Computed values

Task: estimate the DFT (LDA) result for NiCaSi₃ (I4mm).
Answer: density of states N(E) averaged over approximately E_F ± 0.4 eV 0.285 states/eV per atom

Q: What does SevenNet-0 (machine-learned potential) give for the point defect K_La (next to 8 Ge and 4 Pt) in PtLa₂Ge₃ (Pmm2) (1 in 8)?
A: The ΔE_sub is 2.18 eV.